Computed values

When 1L-PbBi2Te4/1L-WSi2N4 is calculated with r2SCAN+rVV10 with HSE06 band edges (remark: this method failed a lab check: barrier for holes), the hole barrier from the lower sheet into the upper is -0.203 eV.

When Co5Mn [#189] is calculated with DFT-r2SCAN, the width of hyperbolic range is 0.00 eV.

When an oxygen-site vacancy (V_O) in Nb4O11Sr [#182] (site 12i at 0.06 0.44 0.65, in the growth that favours it most) is calculated with r2SCAN with HSE06 band edges (remark: further charges may be stable), the formation energy with Fermi level in mid gap is -1.38 eV.

When omega-B2W is calculated with DFT-r2SCAN, the mean linear thermal expansion (1000 K) is 7.0 ppm/K and the mean linear thermal expansion (1300 K) is 7.1 ppm/K.

We ran DFT-r2SCAN on Ca8IrPd2 [#8] and found that its field gradient Vzz (Ir) is -6.46 ×10²¹ V/m², its field gradient's asymmetry (Ir) is 0.11, its quadrupole coupling size (Ir) is 127 MHz and its highest NQR line (Ir) is 63.8 MHz.

When the 197Au nuclear gamma resonance (NGR) spectrum of Au2BiLa5 [#140] is calculated with DFT-r2SCAN, the quadrupole splitting (Au) is 0.79 mm/s, the field gradient Vzz (Au) is 6.51 ×10²¹ V/m² and the field gradient's asymmetry (Au) is 0.98.

When InSe3 [P1] is calculated with r2SCAN+rVV10, the rms displacement along one axis at 0 K (In) is 0.044 Å and the rms displacement along one axis at 0 K (Se) is 0.048 Å.

We ran DFT-r2SCAN on the 197Au Mössbauer spectrum of LaAuZn2Ga [Imm2] and found that its quadrupole splitting (Au) is 0.73 mm/s, its field gradient Vzz (Au) is 6.87 ×10²¹ V/m² and its field gradient's asymmetry (Au) is 0.15.